Computed values

- Cu2KRbH4 (C2, monoclinic): HSE06 theoretical E_g (direct) 2.72 eV
- BaMn2P2 (I4/mmm): r²SCAN theoretical E_g (direct) 0.59 eV
- Sr4As2O (I4/mmm, tetragonal): HSE06 theoretical E_g (direct) 1.91 eV
- Tl2CdAs2Te5 (P3m1): r2SCANh theoretical E_g (direct) 0.94 eV, calculated density 6.84 g/cm³
- Sn2InCl5 (I4/mcm, tetragonal): HSE06 theoretical E_g (direct) 3.51 eV
- Cd2As3I (C2/c): HSE06 theoretical E_g (direct) 1.85 eV, calculated density 5.84 g/cm³, energy above the convex hull of competing phases 4 meV per atom
- BaYCuTe3 (Cmcm): r2SCAN+rVV10 theoretical E_g (direct) 1.08 eV
- rock salt magnesium selenide: HSE06 theoretical E_g (direct) 3.55 eV, calculated density 4.20 g/cm³, energy above the convex hull of competing phases 16 meV per atom; vs experimental value: density = 4.2 g/cm³ (rock salt); MgSe (zincblende, F-43m): band gap = 4.0 eV
- bismuth phosphate (I-42m, tetragonal): HSE06 theoretical E_g (direct) 5.06 eV
- NaHgBS3 (P-6c2): HSE06 theoretical E_g (direct) 3.12 eV
- Sb3AsO6 (P1, triclinic): HSE06 theoretical E_g (direct) 4.25 eV
- ZnTl2GeO4 (I-4, tetragonal): HSE06 theoretical E_g (direct) 3.50 eV
- GeSi2N4 (Fd-3m): HSE06 theoretical E_g (direct) 4.82 eV, calculated density 5.05 g/cm³, energy above the convex hull of competing phases 78 meV per atom
- RbTl2I3O6 (Cm, monoclinic): HSE06 theoretical E_g (direct) 3.69 eV
- BaPbTeO6 (P312): HSE06 theoretical E_g (direct) 3.41 eV
- InZrTaN4 (Ima2): HSE06 theoretical E_g (direct) 1.79 eV
- FeNbAs (F-43m, cubic): HSE06 theoretical E_g (direct) 2.27 eV
- Na4SbP3O12 (R32, rhombohedral): HSE06 theoretical E_g (direct) 5.08 eV
- Mn4KAs3 (P4/mmm, tetragonal): HSE06 theoretical E_g (direct) 1.18 eV
- LiRbCl2 (Cmcm, orthorhombic): HSE06 theoretical E_g (direct) 6.55 eV
- LuCsO2 (I-42d, tetragonal): HSE06 theoretical E_g (direct) 4.53 eV
- MoTaNaO6 (R3, rhombohedral): r²SCAN theoretical E_g (direct) 2.32 eV
- Na6Nb3SbO4(PO4)6 (P1): HSE06 theoretical E_g (direct) 3.92 eV, theoretical band gap with SOC 3.92 eV
- Li3UO4 (I4/mmm): HSE06 theoretical E_g (direct) 3.66 eV, calculated density 6.44 g/cm³
- SiO(SO4) (C2/c): r2SCAN+rVV10 theoretical E_g (direct) 6.36 eV
- Ga2Sr3As4 (C2/c, monoclinic): r²SCAN theoretical E_g (direct) 1.21 eV
- Nb3O4N2Br (Pmm2, orthorhombic): HSE06 theoretical E_g (direct) 2.47 eV
- calcium metaniobate (C2/m, monoclinic): HSE06 theoretical E_g (direct) 5.27 eV
- Hg8Sb3O4F15 (P-1, triclinic): HSE06 theoretical E_g (direct) 3.28 eV
- MgPtB2O6 (R-3, rhombohedral): HSE06 theoretical E_g (direct) 4.24 eV
- PdRb2H6 (Fm-3m, cubic): HSE06 theoretical E_g (direct) 4.50 eV
- BiBr2Cl (Cmcm, orthorhombic): HSE06+D3 theoretical E_g (direct) 3.22 eV, calculated density 6.15 g/cm³, energy above the convex hull of competing phases 11 meV per atom